Simulation summary

Eu3(PO4)2 (europium(II) orthophosphate) (R-3m) by DFT (r2SCAN) => crystallographic density D_x 6.47 g/cm3, cohesive energy (E_coh) 5.86 eV atom⁻¹
Ca3TeO6 (tricalcium tellurate) (P2_1/c) by DFT (r2SCAN) => E_form -2.62 eV atom⁻¹
Bi4Co3MnO12 (P1) by DFT (r2SCAN) => E_form -1.34 eV atom⁻¹
IrTeCl (P-3m1) by r2SCAN+rVV10 => total magnetic moment per atom 0.00 μB/atom
ScMgTl (P6_3/mmc) by DFT (r2SCAN) => volume per atom 22.3 A^3/atom
NaAu5In6 (P6/mmm) by DFT (r2SCAN) => E_form -0.20 eV atom⁻¹
Mn2VO5 (P-1) by r2SCAN+U => crystallographic density D_x 4.69 g/cm3
SrY2Al2O7 (I4/mmm) by r2SCANh => calculated electronic band gap 5.30 eV
CeFeSiH (P4/nmm) by DFT (r2SCAN) => E_form -0.56 eV atom⁻¹
TlBiSe2 (thallium bismuth diselenide) (R-3m), gap: HSE06, wavelength: 589, thickness: 500 by an independent-particle absorption spectrum (r2SCAN+rVV10, shifted to HSE06's gap) => calculated blueshift of the optical absorption onset from the electronic band gap 0.49 eV, polarization anisotropy of the absorption onset 0.09 eV, abs. coeff. (589 nm) 22.06 per μm, theoretical maximum solar cell efficiency for a film 500 nm thick 11.4 %, n at 589 nm 5.29, Δn at 589 nm 0.291
MoNi4Be5 (P4/mmm) by DFT (r2SCAN) => calculated electronic band gap 0.00 eV
Pb2Th5O12 (C2/m) by DFT (r2SCAN) => electronic dielectric permittivity ε_el (r2SCAN meta-GGA) 4.74